CoRh(10-10) surface [No. 166], 4.6 Å film
functional: DFT-PBE
surface energy: 2.19 J/m2

AuSn4 [C2/c], As substituting for Sn, 1 in 24
functional: DFT (LDA)
remark: doubtful: it includes the strain energy of another functional's geometry
substitution energy: 0.35 eV

Si3CGe2 [I-4m2], (100) surface, 7.2 Å film
functional: DFT-PBE
density of states within about 0.2 eV of the Fermi level: 0.230 states/eV per atom

Mg2Zn3Te5 [R3m], (010) surface, 8.7 Å film
functional: HSE06+D3(BJ)-ATM
calculated band gap: 3.11 eV